Simulation summary

At the LAK on r2SCAN geometries level, a Ga atom (bonded to 4 O; 3.76 Å from the defect) at an O vacancy (charge 0; the missing O was bonded to 2 In, 1 Ga and 1 Zn; nearest metals Zn at 1.5 Å, In at 1.9 Å, Ga at 2.1 Å, In at 3.0 Å and Ga at 3.6 Å) in amorphous InGaZnO4 (cooled at 3 K/ps) (remark: such values missed their lab check; a learned potential made the glass; includes a lasting rearrangement of the glass; the sign means little, as η is near 1) shows a quadrupole coupling C_Q of ⁷¹Ga of -12.1 MHz.